Calculated properties

1. YSc2In2N5 in Imm2: PET-OMat-S (machine-learned potential) lowest q = 0 optical phonon frequency ν_opt (minus sign if imaginary) 97.25 cm^-1, lattice thermal conductivity at 300 K, averaged over x, y and z 6.070 W/mK, Tr(κL)/3 at 300 K with zero isotopic mass variance 6.072 W/mK
2. LuTaS4 in C2/c, +1% [001] uniaxial strain: PBEsol lowest q = 0 optical phonon frequency ν_opt (minus sign if imaginary) 69.57 cm^-1
3. Fe2P in I4/mcm: r²SCAN lowest q = 0 optical phonon frequency ν_opt (minus sign if imaginary) -150.9 cm^-1
4. Cd3ZnS2Te2 in P3m1, at 1.5 GPa: PET-MAD-S 1.6 (machine-learned potential) lowest q = 0 optical phonon frequency ν_opt (minus sign if imaginary) 27.31 cm^-1
5. Al2GeS in I-42d, (110) biaxial strain, ε = -0.5%: PBE0+SOC lowest q = 0 optical phonon frequency ν_opt (minus sign if imaginary) 100.6 cm^-1
6. Pd3CuNi2In6 in R-3: HSE06 lowest q = 0 optical phonon frequency ν_opt (minus sign if imaginary) 41.25 cm^-1
7. SnZrI6 in R-3: HSEsol lowest q = 0 optical phonon frequency ν_opt (minus sign if imaginary) 29.24 cm^-1
8. ScBiSbInO6 in R3, under an applied pressure of 8 GPa: r²SCAN lowest q = 0 optical phonon frequency ν_opt (minus sign if imaginary) 98.30 cm^-1, relative permittivity εr (electronic contribution, averaged over directions) 5.430, n_avg (long-wavelength limit, mean over directions) 2.330, extraordinary minus ordinary refractive index -0.108
9. ZrPd3 in Pm-3m: PBEsol lowest q = 0 optical phonon frequency ν_opt (minus sign if imaginary) 143.3 cm^-1
10. TiAgAl6 in P4/mmm: EAM (force field) lowest q = 0 optical phonon frequency ν_opt (minus sign if imaginary) 88.41 cm^-1
11. LaCuGa2Al in Imm2: SevenNet-l3i5 (machine-learned potential) lowest q = 0 optical phonon frequency ν_opt (minus sign if imaginary) 51.34 cm^-1
12. ordered Mg0.25Cd0.25Zn0.5Te in R3m: PBEsol lowest q = 0 optical phonon frequency ν_opt (minus sign if imaginary) 26.33 cm^-1